Calculated properties

formula; case; functional; remark; adsorption energy, defined as E(adsorbate/surface) − E(surface) − E(free adsorbate) [eV]
HCl on partially silylated alpha-cristobalite SiO2(101) with 2.4 OSiMe3 and 2.4 OH per nm²; coverage 0.61 × 10¹⁴ cm⁻², molecular state; RPA+rSE@PBEsol//r2SCAN+rVV10; "not checked against measurements; distant slab atoms move, so it may depend on the cell's size; one of several forms of this termination"; -0.41